Calculated properties

| crystal | symmetry | system | method | remark | result |
|---|---|---|---|---|---|
| NiAs-type niobium monosulfide | - | started as NiAs type | HSE | - | density of states within about 0.2 eV of the Fermi level 0.546 states/eV per atom; mean Fermi velocity 6.617 10⁵ m/s |
| tetragonal KS8 | No. 139 | - | r²SCAN+D4 | - | density of states within about 0.2 eV of the Fermi level 0.517 states/eV per atom |
| tetragonal As2RhRuSr | No. 119 | - | optB88-vdW | - | density of states within about 0.2 eV of the Fermi level 0.390 states/eV per atom; shear modulus (Hill average) 34.99 GPa; Young's modulus (Hill average) 92.35 GPa; elastic constant C11 172.6 GPa; elastic constant C12 75.71 GPa; elastic constant C13 56.20 GPa |
| cubic AgPtW6 | No. 200 | on the lattice of Nb6PtAg | WC | - | density of states within about 0.2 eV of the Fermi level 1.022 states/eV per atom |
| ScGe2SbSe5 | P3m1 | - | r²SCAN | - | density of states within about 0.2 eV of the Fermi level 0.159 states/eV per atom |
| rhombohedral CaCrF6 | No. 166 | on the lattice of SrCrF6 | GGA-PBEsol | - | density of states within about 0.2 eV of the Fermi level 0.841 states/eV per atom; spin polarisation near the Fermi level 100 %; largest spin moment on one atom 1.710 μB |
| trigonal Pt2Se3Te | No. 156 | +2% uniaxial strain along [1-100], other dimensions held | DFT-LDA | - | density of states within about 0.2 eV of the Fermi level 0.321 states/eV per atom |
| Ta4SbC2As | P-6m2 | - | WC | - | density of states within about 0.2 eV of the Fermi level 0.403 states/eV per atom |
| tetragonal Cu5SeZn | No. 123 | - | DFT-LDA | - | density of states within about 0.2 eV of the Fermi level 0.363 states/eV per atom |
| tetragonal MoPt6Zn | No. 123 | on the lattice of MgMoPt6 | HSE12 | - | density of states within about 0.2 eV of the Fermi level 0.389 states/eV per atom |
| monoclinic AlIn2MgSr2 | No. 8 | +0.75% uniaxial strain along [010] | r²SCAN+D3(BJ) | - | density of states within about 0.2 eV of the Fermi level 0.378 states/eV per atom; energy relative to the unstrained cell 0.397 meV/atom; uniaxial stress, positive in tension 0.546 GPa |
| orthorhombic CaGe4Ir4Sr | No. 65 | - | GGA-PBEsol | - | density of states within about 0.2 eV of the Fermi level 0.275 states/eV per atom |
| TiAl3-type InPd3 | No. 139 | at 5 GPa | GGA-PBEsol | - | density of states within about 0.2 eV of the Fermi level 0.424 states/eV per atom; mean Fermi velocity 6.186 10⁵ m/s |
| cubic antiperovskite AuCa3N | - | +2.4% uniaxial strain along [001], other dimensions held | MS-PBEl | - | density of states within about 0.2 eV of the Fermi level 0.546 states/eV per atom; energy relative to the unstrained cell 4.021 meV/atom; uniaxial stress, positive in tension 2.332 GPa |
| orthorhombic Cr3Nb | No. 71 | - | HSE | - | density of states within about 0.2 eV of the Fermi level 0.467 states/eV per atom; mean Fermi velocity 6.068 10⁵ m/s; shear modulus (Hill average) 95.27 GPa; Young's modulus (Hill average) 253.3 GPa; Poisson's ratio (Hill average) 0.329; longitudinal speed of sound in a polycrystal 6.826 km/s |
| cubic In2Mg6N | No. 225 | - | DFT-LDA | - | density of states within about 0.2 eV of the Fermi level 0.439 states/eV per atom |
| Ti5Ta | P-62m | - | LDA (VWN) | - | density of states within about 0.2 eV of the Fermi level 1.526 states/eV per atom |
| PbSi7 | Cmm2 | - | MVS | - | density of states within about 0.2 eV of the Fermi level 0.029 states/eV per atom |
| tetragonal CoMn8 | No. 139 | on the lattice of CoNi8 | r²SCAN | doubtful | density of states within about 0.2 eV of the Fermi level 0.629 states/eV per atom; spin polarisation near the Fermi level 64.93 %; largest spin moment on one atom 2.768 μB |
| orthorhombic BiPZn | No. 24 | - | AM05 | - | density of states within about 0.2 eV of the Fermi level 0.035 states/eV per atom |
| orthorhombic InNbPb | No. 63 | - | GGA-PBEsol | - | density of states within about 0.2 eV of the Fermi level 0.404 states/eV per atom; shear modulus (Hill average) 51.64 GPa; Young's modulus (Hill average) 132.6 GPa; Poisson's ratio (Hill average) 0.283; longitudinal speed of sound in a polycrystal 3.996 km/s; transverse speed of sound in a polycrystal 2.197 km/s |
| tetragonal CoGe2IrLu | No. 119 | +1.5% biaxial strain in the (001) plane, other dimensions held | rev-vdW-DF2 | - | density of states within about 0.2 eV of the Fermi level 0.505 states/eV per atom; energy relative to the unstrained cell 7.521 meV/atom; mean in-plane stress, positive in tension 4.531 GPa |
| CuAuIn2 | P4/mmm | at 10 GPa | GGA-PBEsol | - | density of states within about 0.2 eV of the Fermi level 0.283 states/eV per atom |
| WAlO4 | Cmmm | +1% biaxial strain in the (001) plane | r²SCAN+SOC | - | density of states within about 0.2 eV of the Fermi level 0.171 states/eV per atom |